N3SeS4Cl5 in P2_1/c; r2SCAN+rVV10; net magnetization: 0.0 μB/atom
Sc4Hf3O12 in P-1, Pt substitutional on Sc; r2SCAN, against HSE06's band edges; donor level below the CBM: 3.58 eV; acceptor charge transition level referenced to the VBM: 3.04 eV; trap depth of the deepest defect level, relative to the nearest band edge: 2.98 eV
Zr15N16 in P-1, (13-1) facet; r²SCAN (remark: on (13−1), with the saddle 0.87 eV below the gas); kinetic barrier to dissociative adsorption of H2O gas with the r2SCAN meta-GGA: 0.00 eV
TaMnIr2 in P4/mmm; r²SCAN; average energy of a set of vacancies: 1.85 eV
CdAlBiTe in Pmn21, (010) surface; r2SCAN+rVV10; ionization potential (IP): 4.8 eV
TbBiV2O8 in I-4m2, (100) facet; the study of adsorption in HSE06+D4 (starting from r2SCAN's structures); energy of adsorption of OH from the D4-corrected HSE06 hybrid functional: 2.20 eV
La2MnSb4 in P-4m2; r2SCAN+rVV10; largest site-resolved magnetic moment: 4.07 μB; net magnetization: 0.26 T; magnitude of the spin polarisation of the Fermi-level density of states: 35 %; energy gain of the FM state over the most stable alternative spin configuration: 5 meV per magnetic atom
Ce2InO2 in I4/mmm; r2SCAN+rVV10; largest site-resolved magnetic moment: 0.72 μB; net magnetization: 0.00 T; magnitude of the spin polarisation of the Fermi-level density of states: 0.00 %; energy gain of the FM state over the most stable alternative spin configuration: -5 meV per magnetic atom
SrRuO3 in Pnma, species: O2; r²SCAN; reaction energy for O2 evolution: 3.97 eV per molecule; mass of O2 liberated in step 1 per unit mass of starting material: 3.4 %
NaLaMgWO6 in C2/m, (001) facet; the study of adsorption in HSE06+D4 (starting from r2SCAN's structures); energy of adsorption of OH from the D4-corrected HSE06 hybrid functional: 1.67 eV
CaYAlO4 in R3m; r²SCAN; crystallographic density Dx: 3.92 g/cm3; formation energy with respect to competing phases: 151 meV atom⁻¹; cohesive energy per atom: 6.39 eV/atom
Eu in Cmme; r²SCAN; crystallographic density Dx: 5.83 g/cm3; formation energy with respect to competing phases: 0 meV atom⁻¹; cohesive energy per atom: 2.18 eV/atom; density of states at the Fermi energy: 0.62 per eV per atom; vs measured: Eu (Im-3m): cohesive energy = 42.4 kcal/mol; Eu (bcc, Im-3m): density = 5.25 g/cm³ (293 K, X-ray diffraction)
Be2SnSiAs4 in I-4, Sn on the Si site; the study of a defect (r2SCAN, against HSE06's band edges); mid-gap defect formation energy in the most favourable chemical-potential limit: 0.05 eV; formation energy of the defect on its preferred site (Fermi level at midgap, most favourable chemical potentials): 0.05 eV
Pt8Cd in I4/mmm, (411) facet; r²SCAN; E_vac − EF: 5.3 eV
La5CS4 in I4/m, (001) facet; RPBE (remark: on (001), next to C and La); DFT-RPBE N2 dissociation barrier relative to the adsorbed molecule: 0.23 eV; RPBE energy of N2 fragments coadsorbed on neighboring sites: -0.90 eV
BaTi2O5 in C2; HSE06; net magnetization: 0.0 μB/atom